First-principles data

GGA-PBE run on AgCuS (No. 62), manganese atom occupying a copper lattice site, 25% Mn substitution finished: calculated energy of the lowest unoccupied state relative to the highest occupied state = 0.000 eV
PBE+D3(BJ) run on LiZnP (No. 216), neutral antisite phosphorus on the zinc sublattice, cell size N_atoms = 24 finished: calculated energy of the lowest unoccupied state relative to the highest occupied state = 0.000 eV